DFT results

Crystal; Symmetry; Case; Theory; Remark; Result
Al4SnSb2Se; I-42m; lattice fixed to that of Ga4SnSb2Se; r2SCAN meta-GGA; -; theoretical minimum direct band gap 1.306 eV
K2Hf2O5; C2/m; -; SCAN+rVV10; -; median photon energy hν for optical transitions 9.664 eV
Ti3VC2P2; P-3m1; -; MS-PBEl; -; mean density of states in a window of roughly ±0.4 eV centred on E_F 0.424 states/eV per atom
K3SeO4F; I4/mcm; -; GGA-PBEsol; doubtful; reciprocal of the direction-averaged inverse hole effective mass 2.932 m_0